First-principles data

Task: estimate the rev-vdW-DF2//r2SCAN+rVV10 result for the reaction Cl* → Cl(g) (desorption of a radical) at a surface C atom on diamond (111) (H-terminated apart from the reacting site) (with an H-terminated C neighbour, 0.88 nm² supercell) (remark: not checked against measurements).
Answer: desorption energy 3.85 eV